Relaxed structures from a DFT study of C on Sb's site at the Sb core of the 90° Shockley partial in GaSb (F-43m)

They can include metastable forms and reference structures, such as a clean host or a free molecule. Learned potentials proposed many of the starting structures, and made any amorphous part.

The defect in the dipole's cell (CGa288Sb287), relaxed in r2SCAN:
576
Lattice="21.2393 -21.3152 0.0118 23.7565 21.3152 -0.032 0 0 17.3492" pbc="T T T"
Sb 22.118 -18.205 0.012
Ga 24.595 -17.305 0.012
Sb 16.971 -14.639 0.008
Sb 24.488 -14.647 0.008
Ga 19.481 -13.748 0.011
Ga 26.955 -13.71 0.003
Sb 11.881 -11.102 0.02
Sb 19.447 -11.084 0.008
Sb 26.923 -11.069 -0.001
Ga 21.959 -10.202 0.004
Sb 21.995 -7.541 0.006
Ga 24.506 -6.654 -0.002
Ga 31.938 -6.675 -0.002
Ga 9.305 -6.62 0.018
Ga 16.985 -6.641 0.003
Sb 9.213 -3.952 0.02
Sb 17.113 -3.978 -0.001
Ga 4.139 -3.103 0.018
Ga 19.668 -3.107 0.004
Sb 20.017 -0.458 0.003
Ga 1.221 0.45 0.031
Sb 22.86 3.102 -0.002
Sb 38.343 3.055 -0.002
Sb 15.518 3.245 0
Ga 25.388 4.001 -0.006
Ga 40.838 4.015 -0.014
Ga 18 4.059 0.001
Sb 33.1 6.582 0.017
Sb 18.066 6.692 0.004
Sb 25.505 6.66 -0.001
Ga 28.029 7.534 0.002
Ga 35.625 7.515 -0.008
Ga 20.553 7.563 -0.002
Sb 20.573 10.211 0.002
Sb 28.066 10.202 0
Ga 15.598 11.054 0.019
Ga 23.061 11.105 -0.007
Ga 30.583 11.093 0.012
Sb 23.017 13.763 -0.012
Sb 30.556 13.766 -0.004
Ga 18.037 14.578 -0.023
Ga 25.512 14.651 -0.012
Sb 25.397 17.312 -0.02
Sb 3.765 -0.445 0.096
Ga 8.597 0.439 0.08
Ga 33.077 3.88 0.052
Sb 15.57 13.686 0.06
Ga 34.434 -3.307 0.163
Ga 14.952 0.683 0.338
Sb 34.971 -0.721 0.681
Ga 12.661 0.671 1.339
Sb 37.608 -0.666 1.911
Sb 13.236 -3.855 2.007
Sb 11.877 3.163 2.023
Sb 30.623 -11.091 2.143
Ga 13.176 -6.547 2.097
Ga 30.816 -3.181 2.124
Ga 23.446 -3.103 2.147
Ga 15.869 -3.037 2.149
Sb 31.11 -0.52 2.109
Sb 23.744 -0.449 2.148
Ga 26.296 0.444 2.087
Ga 42.498 0.466 2.134
Sb 26.648 3.092 2.148
Ga 29.227 3.93 2.147
Ga 7.031 4.06 2.122
Ga 14.284 4.172 2.125
Ga 9.416 7.598 2.099
Sb 21.615 17.288 2.132
Ga 24.092 18.189 2.139
Sb 18.381 -18.196 2.175
Ga 20.872 -17.294 2.18
Sb 20.748 -14.64 2.176
Sb 28.187 -14.617 2.154
Ga 15.655 -13.795 2.178
Ga 23.242 -13.754 2.173
Sb 15.653 -11.105 2.171
Sb 23.201 -11.098 2.171
Ga 33.121 -10.268 2.156
Ga 10.623 -10.166 2.192
Ga 18.178 -10.204 2.179
Ga 25.691 -10.202 2.171
Sb 25.723 -7.551 2.169
Sb 33.102 -7.647 2.159
Sb 10.636 -7.466 2.181
Sb 18.219 -7.529 2.187
Ga 20.751 -6.656 2.177
Ga 28.221 -6.682 2.153
Sb 5.446 -3.969 2.196
Sb 20.903 -3.993 2.176
Sb 28.319 -4.027 2.158
Ga 37.98 -3.282 2.159
Ga 7.958 -3.021 2.231
Sb 16.414 -0.416 2.248
Ga 18.911 0.448 2.205
Ga 5.076 0.458 2.249
Sb 4.594 3.104 2.17
Sb 19.152 3.105 2.175
Ga 36.93 3.852 2.162
Ga 21.652 3.997 2.172
Sb 29.305 6.613 2.157
Sb 36.885 6.564 2.154
Sb 21.765 6.655 2.17
Sb 14.339 6.787 2.155
Ga 31.846 7.489 2.2
Ga 16.843 7.566 2.172
Ga 24.266 7.554 2.168
Sb 16.844 10.197 2.184
Sb 24.304 10.216 2.167
Sb 31.871 10.19 2.176
Ga 19.322 11.09 2.166
Ga 26.812 11.103 2.168
Sb 19.279 13.738 2.161
Sb 26.785 13.771 2.162
Ga 21.754 14.635 2.156
Ga 29.293 14.679 2.167
Sb 23.763 20.852 2.155
Ga 35.581 -6.822 2.275
Sb 34.29 2.993 2.283
Sb 35.539 -4.194 2.363
Sb 7.668 -0.355 2.414
Ga 33.554 0.422 2.6
Sb 12.67 -0.37 3.872
Ga 12.079 -2.97 4.227
Sb 41.215 -0.468 4.242
Ga 29.889 0.419 4.242
Ga 38.637 0.443 4.194
Ga 10.674 4.114 4.224
Sb 22.123 -18.204 4.349
Sb 16.968 -14.652 4.342
Sb 24.478 -14.653 4.343
Ga 19.479 -13.76 4.343
Ga 26.957 -13.763 4.338
Sb 19.448 -11.097 4.342
Sb 26.907 -11.118 4.337
Ga 14.396 -10.157 4.329
Ga 21.957 -10.213 4.34
Ga 29.39 -10.248 4.321
Sb 21.998 -7.553 4.34
Sb 29.383 -7.618 4.332
Sb 14.417 -7.461 4.304
Ga 31.882 -6.84 4.334
Ga 24.504 -6.659 4.337
Sb 31.867 -4.227 4.337
Sb 24.632 -4.003 4.334
Ga 27.138 -3.114 4.33
Sb 27.396 -0.462 4.304
Ga 1.238 0.457 4.326
Sb 15.429 3.128 4.279
Sb 22.881 3.097 4.335
Sb 38.314 3.09 4.317
Sb 8.204 3.231 4.324
Ga 17.923 3.989 4.334
Ga 25.411 3.991 4.325
Ga 40.837 4.001 4.305
Sb 18.031 6.643 4.342
Sb 10.652 6.743 4.254
Sb 25.523 6.658 4.329
Ga 20.522 7.535 4.334
Ga 28.053 7.529 4.33
Ga 35.63 7.503 4.334
Ga 13.125 7.613 4.336
Sb 13.11 10.233 4.34
Sb 20.552 10.189 4.333
Sb 28.094 10.212 4.329
Ga 23.041 11.09 4.333
Ga 30.613 11.133 4.336
Sb 23.003 13.75 4.328
Sb 30.619 13.827 4.327
Ga 18.046 14.593 4.345
Ga 25.495 14.638 4.325
Sb 25.36 17.296 4.316
Ga 20.389 18.193 4.31
Ga 24.601 -17.303 4.351
Sb 11.885 -11.109 4.354
Ga 16.965 -6.603 4.353
Ga 9.387 -6.501 4.357
Sb 39.196 -4.075 4.359
Sb 17.074 -3.929 4.364
Sb 9.41 -3.788 4.359
Ga 4.097 -3.119 4.35
Ga 19.663 -3.087 4.351
Sb 3.748 -0.457 4.351
Sb 20.005 -0.437 4.424
Ga 22.559 0.444 4.361
Ga 15.152 0.451 4.393
Sb 30.446 3.038 4.358
Sb 33.095 6.582 4.403
Ga 15.615 11.032 4.366
Sb 15.597 13.657 4.406
Ga 34.281 -3.303 4.534
Ga 33.064 3.882 4.461
Ga 8.785 0.663 4.687
Sb 33.803 -0.707 5.062
Ga 11.069 0.655 5.694
Sb 31.162 -0.691 6.276
Sb 37.657 -0.511 6.431
Ga 42.481 0.452 6.416
Sb 11.82 3.147 6.374
Ga 9.426 7.584 6.444
Sb 18.356 -18.207 6.512
Ga 20.853 -17.308 6.516
Sb 20.737 -14.65 6.517
Sb 28.185 -14.608 6.522
Ga 23.234 -13.766 6.516
Ga 15.703 -13.743 6.51
Sb 15.677 -11.071 6.495
Sb 23.191 -11.109 6.513
Sb 30.628 -11.095 6.491
Ga 10.624 -10.172 6.522
Ga 18.199 -10.193 6.509
Ga 25.681 -10.217 6.505
Ga 33.114 -10.238 6.525
Sb 25.705 -7.569 6.511
Sb 33.101 -7.617 6.533
Sb 10.635 -7.473 6.522
Sb 18.238 -7.528 6.505
Ga 20.766 -6.655 6.509
Ga 28.203 -6.717 6.514
Ga 13.171 -6.551 6.492
Sb 28.269 -4.074 6.515
Sb 5.42 -4.002 6.508
Sb 20.918 -3.997 6.514
Sb 13.224 -3.857 6.479
Ga 37.94 -3.178 6.512
Ga 23.46 -3.108 6.529
Ga 7.919 -3.047 6.506
Ga 15.822 -3 6.55
Sb 23.773 -0.457 6.523
Ga 26.286 0.459 6.506
Sb 4.593 3.117 6.51
Sb 19.128 3.095 6.506
Sb 26.632 3.104 6.51
Ga 14.3 4.032 6.471
Ga 21.642 3.984 6.496
Ga 29.194 3.955 6.52
Ga 37.036 3.982 6.526
Ga 7.043 4.072 6.521
Sb 21.758 6.647 6.5
Sb 29.293 6.632 6.515
Sb 14.316 6.686 6.501
Sb 36.95 6.652 6.502
Ga 16.813 7.529 6.513
Ga 24.264 7.54 6.495
Ga 31.823 7.53 6.542
Sb 16.833 10.169 6.536
Sb 24.3 10.203 6.497
Sb 31.862 10.215 6.515
Ga 19.317 11.061 6.506
Ga 26.809 11.087 6.494
Sb 19.288 13.708 6.504
Sb 26.773 13.753 6.49
Ga 21.753 14.641 6.496
Ga 29.279 14.65 6.49
Sb 21.623 17.3 6.496
Ga 24.102 18.201 6.492
Sb 23.79 20.867 6.463
Ga 35.591 -6.806 6.579
Sb 35.545 -4.178 6.648
Ga 30.761 -3.29 6.553
Sb 7.333 -0.429 6.615
Ga 4.851 0.454 6.557
Ga 18.683 0.452 6.58
Sb 34.52 3.049 6.635
Sb 16.077 -0.337 6.735
Ga 35.229 0.473 6.953
Sb 11.068 -0.407 8.206
Sb 14.446 -7.513 8.639
Ga 11.717 -3.001 8.552
Sb 27.582 -0.47 8.613
Sb 41.376 -0.471 8.625
Ga 30.191 0.353 8.617
Ga 38.894 0.428 8.551
Ga 10.69 4.1 8.561
Sb 10.645 6.729 8.614
Sb 22.118 -18.205 8.687
Ga 24.596 -17.304 8.687
Sb 16.973 -14.637 8.685
Sb 24.488 -14.647 8.684
Ga 19.483 -13.746 8.688
Ga 26.955 -13.709 8.678
Sb 11.881 -11.1 8.695
Sb 19.449 -11.082 8.686
Sb 26.923 -11.069 8.677
Ga 14.404 -10.193 8.668
Ga 21.96 -10.201 8.684
Ga 29.413 -10.188 8.658
Sb 21.997 -7.539 8.685
Sb 29.44 -7.548 8.688
Ga 24.509 -6.652 8.686
Ga 31.943 -6.684 8.706
Ga 9.305 -6.62 8.691
Ga 16.985 -6.641 8.674
Sb 39.144 -4.098 8.688
Sb 9.213 -3.953 8.691
Sb 17.112 -3.978 8.668
Sb 24.687 -3.994 8.71
Ga 4.14 -3.103 8.692
Ga 19.668 -3.107 8.675
Ga 27.23 -3.114 8.732
Sb 20.017 -0.458 8.676
Ga 1.221 0.45 8.707
Ga 22.533 0.454 8.66
Sb 30.494 3.021 8.669
Sb 8.269 3.119 8.661
Sb 22.86 3.102 8.671
Sb 38.346 3.057 8.681
Sb 15.518 3.244 8.675
Ga 25.388 4.001 8.673
Ga 40.841 4.016 8.664
Ga 17.999 4.058 8.675
Sb 33.1 6.587 8.699
Sb 18.066 6.691 8.681
Sb 25.504 6.661 8.672
Ga 28.029 7.535 8.675
Ga 35.626 7.517 8.669
Ga 13.118 7.611 8.668
Ga 20.553 7.564 8.671
Sb 13.094 10.248 8.699
Sb 20.573 10.211 8.675
Sb 28.066 10.203 8.671
Ga 15.599 11.053 8.703
Ga 23.061 11.106 8.666
Ga 30.582 11.093 8.685
Sb 15.571 13.684 8.745
Sb 23.018 13.763 8.664
Sb 30.556 13.766 8.669
Ga 18.038 14.578 8.663
Ga 25.512 14.652 8.662
Sb 25.398 17.312 8.655
Ga 20.353 18.174 8.671
Sb 31.937 -4.046 8.843
Sb 3.765 -0.445 8.774
Ga 8.597 0.439 8.755
Ga 33.079 3.888 8.753
Ga 34.445 -3.291 8.871
Ga 14.951 0.682 9.011
Sb 34.965 -0.7 9.373
Ga 12.661 0.668 10.013
Sb 37.604 -0.661 10.587
Sb 13.232 -3.856 10.679
Sb 11.878 3.16 10.699
Sb 28.192 -14.605 10.831
Sb 15.651 -11.105 10.846
Sb 23.207 -11.096 10.849
Sb 30.628 -11.073 10.825
Ga 13.175 -6.547 10.77
Ga 23.41 -3.098 10.843
Ga 15.864 -3.04 10.818
Sb 23.737 -0.447 10.826
Ga 26.292 0.446 10.776
Ga 42.503 0.469 10.814
Sb 4.598 3.109 10.845
Sb 19.152 3.104 10.847
Sb 26.643 3.095 10.828
Ga 29.217 3.95 10.838
Ga 36.927 3.852 10.843
Ga 21.65 3.999 10.844
Ga 7.034 4.069 10.798
Ga 14.287 4.161 10.807
Sb 29.3 6.628 10.836
Sb 36.884 6.564 10.83
Sb 21.766 6.656 10.841
Sb 14.346 6.774 10.846
Ga 9.42 7.613 10.778
Ga 24.266 7.557 10.84
Sb 24.305 10.218 10.839
Ga 19.327 11.087 10.844
Ga 26.812 11.108 10.838
Sb 19.281 13.733 10.843
Sb 26.786 13.774 10.834
Ga 21.756 14.633 10.835
Ga 29.295 14.68 10.841
Sb 21.634 17.288 10.824
Ga 24.107 18.193 10.822
Sb 23.768 20.855 10.834
Sb 18.386 -18.193 10.852
Ga 20.876 -17.291 10.857
Sb 20.752 -14.638 10.853
Ga 15.654 -13.795 10.854
Ga 23.246 -13.75 10.85
Ga 10.623 -10.165 10.867
Ga 18.175 -10.205 10.855
Ga 25.697 -10.197 10.852
Ga 33.094 -10.17 10.884
Sb 25.725 -7.55 10.851
Sb 10.636 -7.465 10.855
Sb 18.214 -7.53 10.861
Sb 33.046 -7.524 10.943
Ga 35.557 -6.802 10.936
Ga 20.744 -6.657 10.852
Ga 28.216 -6.671 10.867
Sb 5.451 -3.968 10.869
Sb 20.879 -3.993 10.857
Sb 28.439 -4.033 10.914
Ga 37.903 -3.281 10.888
Ga 7.962 -3.02 10.904
Sb 31.151 -0.675 10.864
Sb 16.413 -0.421 10.918
Ga 18.908 0.448 10.877
Ga 5.079 0.463 10.924
Ga 31.843 7.497 10.878
Ga 16.846 7.567 10.851
Sb 16.848 10.199 10.865
Sb 31.869 10.195 10.852
Sb 34.293 2.981 10.97
Sb 35.436 -4.185 11.114
Sb 7.67 -0.355 11.09
Ga 31.042 -3.426 11.344
Ga 33.537 0.412 11.315
Sb 12.67 -0.373 12.547
Ga 12.08 -2.971 12.902
Sb 41.211 -0.464 12.917
Ga 29.896 0.416 12.897
Ga 38.633 0.447 12.865
Ga 10.675 4.116 12.899
Sb 10.654 6.745 12.928
Sb 22.135 -18.191 13.024
Ga 24.614 -17.284 13.026
Sb 16.968 -14.652 13.016
Sb 24.5 -14.629 13.018
Ga 19.479 -13.759 13.018
Ga 26.981 -13.717 13.012
Sb 11.882 -11.11 13.029
Sb 19.446 -11.097 13.017
Sb 26.956 -11.06 13.012
Ga 14.393 -10.159 13.004
Ga 21.955 -10.214 13.015
Ga 29.448 -10.148 12.997
Sb 21.99 -7.555 13.014
Sb 14.412 -7.463 12.979
Sb 29.503 -7.496 13.009
Ga 24.493 -6.659 13.011
Ga 16.96 -6.605 13.028
Ga 9.388 -6.5 13.032
Ga 31.882 -6.225 13.019
C 31.903 -4.189 13.039
Sb 39.19 -4.081 13.034
Sb 24.617 -4.004 13.008
Sb 17.055 -3.931 13.038
Sb 9.412 -3.787 13.034
Ga 4.108 -3.117 13.026
Ga 19.635 -3.085 13.025
Ga 27.128 -3.14 13.004
Sb 3.753 -0.454 13.027
Sb 27.401 -0.477 12.975
Ga 22.548 0.45 13.033
Ga 1.245 0.466 13.003
Sb 30.44 3.038 13.028
Sb 15.436 3.114 12.953
Sb 22.874 3.102 13.008
Sb 38.318 3.093 12.992
Sb 8.206 3.233 12.999
Ga 17.926 3.987 13.009
Ga 25.402 3.999 12.998
Ga 40.839 4.003 12.98
Sb 18.036 6.641 13.016
Sb 25.52 6.665 13.003
Ga 20.526 7.532 13.008
Ga 28.045 7.549 13.001
Ga 35.626 7.502 13.009
Ga 13.123 7.625 13.011
Sb 20.558 10.185 13.008
Sb 28.091 10.226 13.002
Sb 13.108 10.251 13.016
Ga 15.613 11.051 13.039
Ga 23.046 11.089 13.008
Ga 30.613 11.139 13.011
Sb 23.007 13.747 13.003
Sb 30.621 13.83 13.003
Ga 18.032 14.587 13.019
Ga 25.499 14.638 13
Sb 25.375 17.297 12.993
Ga 20.383 18.198 12.985
Sb 19.996 -0.437 13.098
Ga 15.155 0.44 13.068
Ga 33.054 3.884 13.133
Sb 33.092 6.583 13.078
Sb 15.575 13.674 13.077
Ga 33.798 -3.514 13.19
Ga 8.786 0.665 13.361
Sb 33.758 -0.812 13.725
Ga 11.07 0.655 14.368
Ga 30.947 -3.486 14.695
Sb 31.13 -0.797 14.88
Sb 11.822 3.146 15.047
Sb 33.053 -7.498 15.113
Sb 28.38 -4.089 15.113
Ga 37.852 -3.18 15.128
Sb 37.644 -0.51 15.096
Ga 42.48 0.453 15.089
Ga 14.304 4.021 15.138
Ga 9.431 7.598 15.114
Sb 23.791 20.87 15.135
Sb 18.359 -18.205 15.185
Ga 20.856 -17.306 15.19
Sb 20.739 -14.649 15.19
Sb 28.191 -14.597 15.195
Ga 15.696 -13.75 15.184
Ga 23.236 -13.763 15.188
Sb 15.671 -11.076 15.169
Sb 23.195 -11.108 15.184
Sb 30.633 -11.079 15.159
Ga 10.623 -10.171 15.197
Ga 18.193 -10.196 15.183
Ga 25.685 -10.215 15.173
Ga 33.089 -10.144 15.151
Sb 25.702 -7.571 15.178
Sb 10.635 -7.472 15.198
Sb 18.23 -7.532 15.179
Ga 20.757 -6.657 15.182
Ga 28.192 -6.715 15.15
Ga 13.17 -6.551 15.168
Sb 35.431 -4.17 15.229
Sb 5.424 -4.001 15.185
Sb 20.892 -3.999 15.181
Sb 13.221 -3.858 15.157
Ga 23.423 -3.105 15.18
Ga 7.923 -3.047 15.183
Ga 15.818 -3.001 15.231
Sb 23.762 -0.455 15.189
Ga 4.854 0.459 15.232
Ga 26.274 0.463 15.157
Sb 4.598 3.123 15.185
Sb 19.129 3.094 15.182
Sb 26.624 3.109 15.176
Ga 21.641 3.985 15.173
Ga 29.179 3.984 15.167
Ga 37.022 3.967 15.195
Ga 7.046 4.081 15.194
Sb 21.76 6.647 15.177
Sb 36.943 6.641 15.175
Sb 14.324 6.673 15.158
Sb 29.287 6.652 15.18
Ga 16.816 7.532 15.184
Ga 24.265 7.541 15.172
Ga 31.821 7.535 15.214
Sb 16.836 10.173 15.203
Sb 24.302 10.203 15.174
Sb 31.861 10.219 15.189
Ga 19.322 11.058 15.177
Ga 26.809 11.089 15.172
Sb 19.288 13.704 15.171
Sb 26.775 13.755 15.167
Ga 21.753 14.64 15.167
Ga 29.281 14.652 15.166
Sb 21.635 17.3 15.157
Ga 24.111 18.204 15.161
Ga 35.567 -6.791 15.262
Sb 7.335 -0.429 15.289
Ga 18.682 0.452 15.257
Sb 34.51 3.013 15.289
Sb 16.077 -0.34 15.413
Ga 35.194 0.419 15.587
Sb 11.069 -0.406 16.881
Sb 31.93 -4.035 17.22
Ga 11.717 -3.001 17.23
Ga 30.159 0.374 17.172
Ga 38.883 0.425 17.218
Ga 10.69 4.1 17.232
Ga 14.404 -10.194 17.342
Ga 29.414 -10.189 17.329
Sb 14.446 -7.514 17.315
Sb 29.439 -7.55 17.33
Sb 39.132 -4.1 17.286
Sb 24.683 -3.996 17.325
Ga 27.224 -3.118 17.289
Sb 27.565 -0.469 17.262
Sb 41.368 -0.471 17.293
Ga 22.534 0.453 17.333
Sb 30.485 3.035 17.29
Sb 8.269 3.119 17.333
Sb 10.645 6.729 17.281
Ga 13.119 7.608 17.306
Sb 13.096 10.245 17.297
Ga 20.343 18.174 17.31
